Computed values

Calculations on monoclinic ordered Ba0.5Sr0.5N3Cl (Pm, no. 6) with LAK (remark: doubtful) yield a hole effective mass (harmonic mean over directions) of 6.614 m₀.

Calculations on BaSrI2Cl2 (R3m) with rev-vdW-DF2 yield a hole effective mass (harmonic mean over directions) of 1.048 m₀ and a frequency of the highest optical mode at Γ in the computed cell of 148.1 cm-1.

Calculations on BeZn2S3 (P3m1) with PBEsol+D3 yield a hole effective mass (harmonic mean over directions) of 0.424 m₀.

With DFT-PBEsol, we obtain for cubic LiTiPdTl (F-43m, no. 216) a hole effective mass (harmonic mean over directions) of 0.961 m₀, an arithmetic mean of the Voigt and Reuss shear moduli of 46.14 GPa, a Hill-averaged Young's modulus of 122.1 GPa, an elastic tensor component C11 of 143.6 GPa and an elastic tensor component C12 of 100.5 GPa.

With DFT-HSE06, we obtain for rhombohedral ordered SbIn0.5Ga0.5S3 (R3, no. 146) a hole effective mass (harmonic mean over directions) of 0.694 m₀.

Calculations on Al5NPAs3 (Cm) with DFT (LDA) yield a hole effective mass (harmonic mean over directions) of 0.423 m₀.

With rMGGAC, we obtain for tetragonal RbKS (P4/nmm, no. 129) a hole effective mass (harmonic mean over directions) of 2.180 m₀.

With GLLB-SC, we obtain for orthorhombic Ba2CaS3 (Immm, no. 71) (remark: doubtful) a hole effective mass (harmonic mean over directions) of 0.705 m₀.

Calculations on trigonal Al3AsSb2 (P3m1, no. 156) with r2SCAN+SOC yield a hole effective mass (harmonic mean over directions) of 0.199 m₀.

With SCAN, we obtain for tetragonal AlNbO4 (I-4m2, no. 119) a hole effective mass (harmonic mean over directions) of 2.826 m₀.

Calculations on orthorhombic Pb4SnTe5 (Immm, no. 71) with DFT (LDA) (remark: doubtful) yield a hole effective mass (harmonic mean over directions) of 0.055 m₀.

Calculations on tetragonal CsAuS2 (P4/mbm, no. 127) with DFT-PBEsol yield a hole effective mass (harmonic mean over directions) of 1.037 m₀, an arithmetic mean of the Voigt and Reuss shear moduli of 12.91 GPa, a Hill-averaged Young's modulus of 33.23 GPa, an elastic tensor component C11 of 33.10 GPa and an elastic tensor component C12 of 14.94 GPa.